Neutral Hf$_{\mathrm{Zr}}$ in Hf$_{2}$Zr$_{2}$VS$_{10}$ (hafnium zirconium vanadium sulfide) (space group C2/m) (periodic cell with 30 atoms) was studied in r²SCAN+D3(BJ) (remark: doubtful: the cells may differ in a second way, such as a distortion that only some of them made, so their differences needn't come from the stated change), where its DOS within ~0.4 eV of E$_{F}$ equals 0.154 states/eV per atom. Within N12, neutral V$_{\mathrm{Pd}}$ (next to 4 Nb and 8 Pd) in NbPd$_{6}$Cu intermetallic (space group P4/mmm) (32-atom cell, μ$_{i}$ = μ$_{i}$(pure element)) (remark: doubtful: it includes the strain energy of another functional's geometry) is found to have a formation energy of 2.1 eV. Within rev-vdW-DF2, Pb2 S1 Se7 Sn6 (space group Cm) is found to have a CBM effective mass of 0.20 m_e. TiSnPtSe$_{6}$ (titanium tin platinum selenide) (space group P312) was studied in rev-vdW-DF2, where its ΔE$_{f}$ equals -0.5 eV/atom. Within GGA-PBEsol, a (001) slab of NbVSi (niobium vanadium silicide) (space group Pnma) (thickness t = 3.9 Å) is found to have a DOS within ~0.2 eV of E$_{F}$ of 0.886 states/eV per atom. The (001) surface of Sr2OPo (space group P4/nmm) (9.5 Å film) was studied in rev-vdW-DF2 (remark: doubtful: it includes the strain energy of another functional's geometry), where its surface energy equals 0.3 J/m^2. A (001) slab of Ca$_{4}$IrCu intermetallic (space group C2/c) (thickness t = 10.6 Å) was studied in vdW-DF3-opt1 (remark: doubtful: it includes the strain energy of another functional's geometry), where its surface energy equals 0.9 J/m^2. A (110) slab of Ti$_{2}$Fe intermetallic (space group I4/mmm) (thickness t = 6.3 Å) was studied in EAM (force field), where its surface energy equals 1.6 J/m^2. Ba$_{6}$CaMg intermetallic (space group I4/mmm) was studied in r2SCAN meta-GGA (remark: doubtful: it relaxed to a cell whose proportions differ from the given one's by over 8%), where its ΔE$_{f}$ equals 0.0 eV/atom. Within TASK, a (11$\bar{2}$0) slab of RbCdIrCl$_{6}$ (rubidium cadmium iridium chloride) (space group P312) (thickness t = 13.0 Å) is found to have a calculated minimum vertical band gap of 1.715 eV. Cd$_{\mathrm{Cu}}$ (site 2 of 4) in Pd$_{2}$AuCu$_{9}$ intermetallic (space group P4/mmm) (sublattice concentration 1/36) was studied in SevenNet-0 (machine-learned potential), where its ΔE$_{sub}$ equals 0.0 eV. B$_{\mathrm{Sn}}$ in 1T-tin diselenide (sublattice concentration 1/9) was studied in rVV10, where its ΔE$_{sub}$ equals 1.7 eV. Within r2SCAN meta-GGA, neutral Ir$_{\mathrm{i}}$ in Sr$_{2}$IrCu$_{3}$Ga$_{4}$ intermetallic (space group P$\bar{4}$m2) (30-atom cell, μ$_{i}$ = μ$_{i}$(pure element)) is found to have a formation energy of 0.7 eV. A (11$\bar{2}$0) slab of Cr$_{2}$InCl$_{6}$ (chromium indium chloride) (space group P$\bar{3}$1m) (thickness t = 12.4 Å) was studied in GGA-PBEsol, where its magnetization M equals 0.8 μ_B/atom. Within r²SCAN+D3(BJ), silicon carbide (SiC) (space group P4$_{2}$/mnm) is found to have a directionally averaged hole effective mass (harmonic mean) of 0.547 m_e. Experimentally, SiC (α, P63mc) has a hole mass of 1 m_e (weighted average). V$_{2}$PdAuS$_{4}$ (vanadium palladium gold sulfide) (space group P$\bar{3}$m1) was studied in r2SCAN meta-GGA, where its unit-cell edge length a equals 3.176 Å and its unit-cell edge length c equals 15.01 Å.